DFT results

formula & system & theory & remark & workfunction [eV] \\
\hline
Si (silicon) & nanosheet & GGA-PBE & - & 4.67 \\
HfSeTe & sheet & GGA-PBE & - & 4.71 \\
NbWS2Se2 & nanosheet & MS2 & doubtful & 5.52 \\
Mn2AsPS6 & nanosheet, both in-plane lattice constants changed by +6% & GGA-PBEsol & doubtful: the run may have ended in a false, metastable or unconverged electronic or spin state & 5.18 \\
AgGaSeTe & nanosheet & GGA-PBE & doubtful & 4.80 \\
Ga2Te3 (gallium(III) telluride) & nanosheet & r²SCAN & - & 5.28 \\
CuO & sheet & MS2 & - & 4.65 \\
CrTe2 & sheet, +4% uniaxial strain in its plane, at right angles to a shortest lattice vector, other dimensions held & GGA-PBE & - & 5.19 \\
NiSnO2Cl2 & sheet, +0.75% uniaxial strain along a shortest lattice vector & GGA-PBE & doubtful & 4.79 \\
ZrSnSe4 & nanosheet, both in-plane lattice constants changed by -1.5% & r²SCAN & - & 6.05 \\
CrSe2 & sheet, +2% uniaxial strain in its plane, at right angles to a shortest lattice vector & LDA & - & 5.70 \\
TiS2 (titanium disulfide) & nanosheet, using the VS2 cell parameters & GGA-PBEsol & doubtful & 5.64 \\
NbMoS4 & sheet & PW91 & - & 6.06 \\
SnHfSSe3 & nanosheet & PW91 & doubtful & 6.00 \\
SnIn2Te4 & nanosheet & r²SCAN & - & 5.08 \\
NbMoSe2Te2 & nanosheet, both in-plane lattice constants changed by +3% & GGA-PBE & doubtful & 4.94 \\
WSe2 (tungsten diselenide) & nanosheet & r²SCAN & - & 4.44 \\
C (carbon) & nanosheet, in-plane uniaxial ε = +4.8%, ⊥ shortest lattice translation, other dimensions kept constant & GGA-PBE & doubtful & 4.42 \\
GeBi2Te4 & nanosheet, both in-plane lattice constants changed by +6% & GGA-PBE & doubtful & 5.54 \\
ReW2S3Se3 & nanosheet & GGA-PBEsol & doubtful & 4.16 \\
FeI2 & sheet & GGA-PBEsol & - & 4.83 \\
MnFeBr4 & nanosheet, in-plane uniaxial ε = +4%, ⊥ shortest lattice translation & LDA & - & 5.59 \\
ZnSiS3 & sheet & HSE06 & doubtful: this k-mesh is coarse for a metal & 5.30 \\
WZrTiS6 & nanosheet & PBE+rVV10L & - & 5.51 \\